Task: estimate the PBEsol result for a copper dopant on a nickel site (11-fold site) in hexagonal Ni₆HfGe₄ (P6̄m2, no. 187) (1 of 18 replaced).
Answer: substitution energy 0.7 eV

Q: What does HSEsol give for trigonal MgZn₂N₂ (101̄1) (P3̄m1, no. 164) (slab thickness = 10.2 Å)?
A: The computed band gap is 1.2 eV.

Task: estimate the BEEF-vdW result for monoclinic CoFe₂Se₄ (010) (C2/m, no. 12) (slab thickness = 8.7 Å).
Answer: work function 5.1 eV

Q: What does BEEF-vdW give for monoclinic Hg₂Zn₃S₄Se (010) (Cm, no. 8) (slab thickness = 3.9 Å)?
A: The electron affinity is 4.1 eV.

Task: estimate the PBEsol result for monoclinic Al₅Ga₃As₆Sb₂ (Cm, no. 8) (remark: doubtful: the gap is so narrow that the bands may be inverted).
Answer: mean electron mass 0.08 m_e

Task: estimate the r²SCAN result for tetragonal ZrMn₂B₂ (100) (I4/mmm, no. 139) (slab thickness = 8.4 Å).
Answer: work function 4.1 eV

Q: What does SevenNet-0 (machine-learned potential) give for tetragonal CoNi₃ (I4/mmm, no. 139)?
A: The volume is 11 Å³/atom.

Q: What does HSE06 give for a neutral indium vacancy (6-fold site) in orthorhombic CsIn₃ (F222, no. 22) (24-atom host supercell, In-rich regime) (remark: doubtful: it includes the strain energy of another functional's geometry)?
A: The defect formation energy is 1.2 eV.

Task: estimate the PBEsol result for monoclinic Fe₂Ni₅ (110) (C2/c, no. 15) (slab thickness = 8.0 Å).
Answer: net moment 1.3 μB/atom

Task: estimate the N12 result for an iridium dopant on a platinum site in rhombohedral Pt₂PdSi₄ (R3̄m, no. 166) (1 of 8 replaced) (remark: doubtful: it includes the strain energy of another functional's geometry).
Answer: substitution energy -0.2 eV

Q: What does HSE06 give for monoclinic Y₂Hf₂N₃ (010) (C2/m, no. 12) (slab thickness = 8.4 Å) (remark: doubtful: it includes the strain energy of another functional's geometry)?
A: The surface energy is 1.9 J/m2.

Q: What does LDA give for orthorhombic Ni₂AgSn (100) (Ama2, no. 40) (slab thickness = 6.6 Å)?
A: The computed band gap is 0.0 eV.

Q: What does HSE06 give for the (110) surface of AuAg4 (I4/m) (4.5 Å film)?
A: The density of states within about 0.2 eV of the Fermi level is 0.179 states/eV per atom.

Q: What does r²SCAN+rVV10 give for a neutral interstitial hydrogen atom in trigonal BaCoO₂ (P3₁21, no. 152) (36-atom supercell)?
A: The computed widest gap near the Fermi level is 0.218 eV and the computed gap between filled and empty levels is 0.029 eV.

Task: estimate the GAM result for the (100) surface of ZrNbGa (P4/nmm) (9.6 Å film).
Answer: density of states within about 0.2 eV of the Fermi level 0.955 states/eV per atom

Task: estimate the HSE06 result for tetragonal Ta₄CoSi (I422, no. 97).
Answer: density of states within about 0.4 eV of the Fermi level 0.652 states/eV per atom

Q: What does N12 give for rhombohedral MnPdS₂ (R3̄m, no. 166)?
A: The net moment is 0.7 μB/atom.

Q: What does MACE-MPA-0+D3(BJ) (machine-learned potential) give for monoclinic In₂Ga₂AlAs₃Sb₂ (Cm, no. 8)?
A: The volume is 27 Å³/atom.

Q: What does PBEsol give for a neutral aluminum vacancy in trigonal Zr₃NiAuCuAl₃ (P3, no. 143) (27-atom supercell, referenced to the pure elements)?
A: The defect formation energy is 3.1 eV.

Task: estimate the r²SCAN+D3(BJ)-ATM result for a nitrogen dopant on an oxygen site (site 1 of 3) in monoclinic WPO₅ (C2/c, no. 15) (1 of 20 replaced).
Answer: substitution energy 2.4 eV

Q: What does PBEsol give for the (001) surface of MgY2F8 (C2/m) (4.3 Å film)?
A: The electron affinity is 2.1 eV.

Q: What does r²SCAN+SOC give for a silver dopant on an iridium site (next to 12 Ir) in cubic NbIr₇ (Fm3̄m, no. 225) (1 of 28 replaced)?
A: The density of states within about 0.4 eV of the Fermi level is 0.705 states/eV per atom.

Task: estimate the SOGGA result for tetragonal V₂Mn₃Al (101) (P4/mmm, no. 123) (slab thickness = 8.2 Å) (remark: doubtful: it includes the strain energy of another functional's geometry).
Answer: surface energy 2.9 J/m2

Q: What does WC give for Ba2In2O5 (C2/m) (remark: doubtful)?
A: The hole mass (harmonic mean over directions) is 1.371 m_e.

Q: What does LDA give for wolfram?
A: The density of states within about 0.4 eV of the Fermi level is 0.472 states/eV per atom.

Q: What does PBEsol give for a neutral Zn-on-Y antisite (site 3 of 3) in Y6ZnGeN8 (P-42m) (32-atom cell)?
A: The net spin moment of the cell is 1 μB and the largest spin moment on one atom is 0.162 μB.

Q: What does vdW-DF-cx give for the (11-20) surface of Sr2RhGa (R3m) (6.4 Å film)?
A: The computed band gap is 0.0 eV.

Task: estimate the PBEsol result for tetragonal IrRh₂Zn (100) (I4̄m2, no. 119) (slab thickness = 7.6 Å).
Answer: density of states within about 0.2 eV of the Fermi level 0.994 states/eV per atom

Task: estimate the PBEsol result for the (110) surface of MnFe2Ga (Fm-3m) (4.0 Å film) (remark: not the ground state; doubtful: the run may have ended in a false, metastable or unconverged electronic or spin state).
Answer: density of states within about 0.2 eV of the Fermi level 1.389 states/eV per atom, spin polarisation near the Fermi level 11.51 % and largest spin moment on one atom 1.604 μB

Task: estimate the HSE06 result for monoclinic Ga₂Al₂AsSb₃ (010) (Cm, no. 8) (slab thickness = 8.5 Å).
Answer: ionization energy 5.2 eV

Q: What does r²SCAN+SOC give for Sr substituting for Ba in BaMgAg2In (I-4m2) (1 in 5) (remark: doubtful: it includes the strain energy of another functional's geometry)?
A: The substitution energy is 0.0 eV.

Task: estimate the MS1 result for trigonal Li₂Mn₂TiSe₆ (P3̄1m, no. 162).
Answer: net moment 0.7 μB/atom